Calculated properties

* PdVO₄ (space group I4₁md): DFT (r2SCAN) rms displacement along one axis at 0 K (Pd) 0.028 Å, rms displacement along one axis at 0 K (V) 0.043 Å, rms displacement along one axis at 0 K (O) 0.053 Å
* Mg₆SnO₈ (space group Fm3̄m), Ho on the Mg site, under the most favorable growth conditions for the defect: r²SCAN with HSE06 band edges (remark: further charges may be stable; The perfect crystal gains by a distortion that a defect or a carrier set off in another calculation, so it is probably unstable at 0 K, and these numbers are for the undistorted form) formation energy with Fermi level in mid gap 1.05 eV
* stannite-type Cu₂ZnSiTe₄: GW (G₀W₀@r²SCAN) calculated least direct gap 1.22 eV, calculated band gap with spin-orbit coupling 0.98 eV, calculated least direct gap with spin-orbit coupling 1.05 eV [experiment: band gap = 1.47 eV (tetragonal), band gap = 1.47 eV (stannite, 300 K, direct)]
* La₄Ir₂S (space group C2/m), 193Ir Mössbauer effect: DFT (r2SCAN) quadrupole splitting (Ir) -1.25 mm/s, field gradient Vzz (Ir) -8.08 ×10²¹ V/m², field gradient's asymmetry (Ir) 0.21
* Ca5P3 (space group I4/mcm): r²SCAN+rVV10 formation energy -1.23 eV/atom
* CaIrZnGe (space group R3m), 193Ir Mössbauer spectrum: DFT (r2SCAN) quadrupole splitting (Ir) 3.27 mm/s, field gradient Vzz (Ir) 21.2 ×10²¹ V/m², field gradient's asymmetry (Ir) 0.00
* AgMnTaS₄ (space group Imma): r²SCAN + spin-orbit coupling magnetic anisotropy constant 0.12 MJ/m³, magnetic anisotropy energy 0.11 meV per magnetic atom
* Cd(0001) on Nb-ended NbB2(0001) (aluminium diboride structure): r²SCAN+rVV10 work of adhesion (at most twice the metal's surface energy) 1.04 J/m²
* La₈CoIr₂ (space group C2/m), 193Ir Mössbauer effect: DFT (r2SCAN) quadrupole splitting (Ir) -5.32 mm/s, field gradient Vzz (Ir) -34.4 ×10²¹ V/m², field gradient's asymmetry (Ir) 0.13
* RbCe₂Se₆ (space group Immm): r²SCAN+rVV10 spin polarisation of current 100 %
* BaTi5O11 (space group P21/c), Mn on Ti's site, site 4e at 0.49 0.17 0.07: hybrid DFT (HSE06) (remark: further charges may be stable) zero phonon line (hole capture at charge -1) 2.54 eV, relaxation energy (hole capture at charge -1) 1.33 eV, mean phonon energy (hole capture at charge -1) 70 meV, lower bound on the Huang Rhys factor (hole capture at charge -1) 18.9, classical barrier to nonradiative capture (hole capture at charge -1) 0.27 eV, emission peak if radiative (hole capture at charge -1) 1.20 eV
* PbMnO3 (space group Pm-3m): DFT (r2SCAN) Curie Weiss temperature -20 K
* Sr₃IrSb₃ (space group C2/m): r²SCAN+rVV10 field gradient Vzz (Ir) 12.1 ×10²¹ V/m², field gradient's asymmetry (Ir) 0.47, quadrupole coupling size (Ir) 239 MHz, highest NQR line (Ir) 124 MHz
* La4ZnN2 (space group Cmcm): DFT (r2SCAN) plasma frequency 1.64 eV, rms Fermi velocity 1.95 ×10⁵ m/s, resistivity times mean free path 38.2 ×10⁻¹⁶ Ω m², lowest plasma frequency 1.11 eV, highest plasma frequency 1.87 eV, resistivity times mean free path along best axis 30.1 ×10⁻¹⁶ Ω m²
* Mg₄In₅Sn₂ (space group P2/m): DFT (r2SCAN) energy above hull 64 meV/atom
* Pa-3 PtAs2(110) on Pmc21 ScAlN2(010) [wurtzite (10-10)]: r²SCAN+rVV10 with HSE06 band edges (remark: this method missed its lab check) conduction offset (film less substrate) -1.54 eV
* Ba2IrAu3Sn4 (space group P-4m2): DFT (r2SCAN) field gradient Vzz (Ir) 3.65 ×10²¹ V/m², field gradient's asymmetry (Ir) 0.00
* FePt12In3 (space group P4/mmm): r²SCAN + spin-orbit coupling magnetic anisotropy constant -1.07 MJ/m³, magnetic anisotropy energy -1.7 meV per magnetic atom
* Sr₂Pd₄AgSn₃ (space group P4̄m2): DFT (r2SCAN) shear modulus 11.4 GPa, Young's modulus 32.7 GPa, universal anisotropy index 1.3
* Zr₄FeRh (space group P4/mcc): r²SCAN + spin-orbit coupling magnetic anisotropy constant -0.35 MJ/m³, magnetic anisotropy energy -0.26 meV per magnetic atom
* CaRhIrGe2 (space group I-4m2), 193Ir Mössbauer spectrum: DFT (r2SCAN) quadrupole splitting (Ir) 0.47 mm/s, field gradient Vzz (Ir) 3.04 ×10²¹ V/m², field gradient's asymmetry (Ir) 0.00
* BaLaCuSe₃ (space group Cmcm): r²SCAN + spin-orbit coupling undoped Seebeck coefficient (a, 600 K) -611 μV/K, undoped Seebeck coefficient (b, 600 K) -456 μV/K, undoped Seebeck coefficient (c, 600 K) -464 μV/K
* glassy Fe₆₉Ni₁₆B₁₅: DFT (r2SCAN) (remark: a learned potential made the glass) Young's modulus 147.638 GPa
* Ba₂FeO₃Br (space group P4/nmm): r²SCAN + spin-orbit coupling orbital moments (spins along c, Fe) 0.019 μB, orbital moments (spins along [110], Fe) 0.020 μB
* AgCuIn₂Se₄ (space group I4̄2m), p-type carriers: HSE06 + spin-orbit coupling highest power factor over relaxation time (300 K) 9.3 ×10¹⁰ W/(m K² s), highest power factor over relaxation time (600 K) 32 ×10¹⁰ W/(m K² s), highest power factor over relaxation time (900 K) 59 ×10¹⁰ W/(m K² s)
* Fe₃Ir (space group Immm), 193Ir Mössbauer effect: DFT (r2SCAN) quadrupole splitting (Ir) 0.49 mm/s, field gradient Vzz (Ir) 3.11 ×10²¹ V/m², field gradient's asymmetry (Ir) 0.31
* NiPt3 (space group P-6m2): DFT (r2SCAN) magnetisation 0.36 T, spin polarisation at Fermi level -6 %
* Ba₆NiPt (space group P3̄1c): DFT (r2SCAN) field gradient's asymmetry (Ba) 0.34, field gradient Vzz (Ni) -0.16 ×10²¹ V/m²
* Mn₂Ni₉In (space group P4/mmm): r²SCAN + spin-orbit coupling magnetic anisotropy constant -0.034 MJ/m³, magnetic anisotropy energy -0.0030 meV per magnetic atom
* beta-AgVO3 (space group Cm), W on V's site, site 2a at 0.42 0 0.64, in equilibrium with the phases into which the crystal would decompose: r²SCAN with HSE06 band edges (remark: further charges may be stable) formation energy with Fermi level in mid gap 0.22 eV
* lithium metatantalate (space group Pnma), Ti on the Ta site, under the most favorable growth conditions for the defect: r²SCAN with HSE06 band edges formation energy with Fermi level in mid gap 0.51 eV
* BiMg₂IrO₈ (space group Cmmm): DFT (r2SCAN) field gradient Vzz (Ir) 19.1 ×10²¹ V/m², field gradient's asymmetry (Ir) 0.17, quadrupole coupling size (Ir) 378 MHz, highest NQR line (Ir) 190 MHz